Simulation summary

Ca2MnO4 (space group I4/mmm) / r2SCAN+rVV10 (remark: not the ground state) / largest atomic spin magnetic moment 2.691 μ_B; vs experiment: ordered moment = 2 μB (tetragonal, for Mn, 4.2 K)
cubic Cr1 O6 Pb2 W1 (space group Fm3̄m), -0.8% uniaxial strain along [110] / HSE / largest atomic spin magnetic moment 2.661 μ_B
cubic Co1 O1 (space group F4̄3m), spins tetrahedral / GGA-PBEsol (remark: doubtful) / largest atomic spin magnetic moment 1.764 μ_B / E − E(parallel-spin start) -35.37 meV per Co atom; vs experiment: Co1 O1 (rock salt, Fm-3m): ordered moment = 3.8 μB (for Co)
tetragonal Fe1 O6 Sr2 Ta1 (space group P4/mmm) / r2SCAN+SOC (remark: doubtful: the k-mesh, or the interpolation on it, may be too coarse) / largest atomic spin magnetic moment 3.993 μ_B